{"formula": "Ru3CuGa4", "sg": "R-3m", "xc": "DFT-PBEsol", "V/N [A^3/atom]": 13.3}
{"formula": "WRh", "sg": "Amm2", "xc": "MACE-MPA-0 (machine-learned potential)", "V/N [A^3/atom]": 15.1}
{"formula": "Zr3Rh2Ga4", "sg": "P-6", "case": "at 16 GPa", "xc": "vdW-DF3-opt1", "V/N [A^3/atom]": 15.5}
{"formula": "Ag3TeSe4", "sg": "Pm-3m", "case": "C2/m order with 50% unlike pairs", "xc": "DFT-PBEsol", "V/N [A^3/atom]": 21.2}